The band of the wag of CH2 bonded to C and N (mixed with the twist of CH2 bonded to C and N; 2 modes per cell) at the reacting site after the step O-SiMe3* + SiH2(NEt2)2 → O-SiH2(NEt2)* + SiMe3(NEt2) (earlier: SiMe3(NMe2) binds at O-H and loses NMe2 as HNMe2) on hydroxylated α-cristobalite SiO2(101) (single silanols, 4.9 OH/nm²) (1.6 nm² cell) was studied in rev-vdW-DF2 (remark: not checked against measurements; the product may have lower forms), where its surface-normal component of the infrared intensity per cell equals 4.8 km/mol.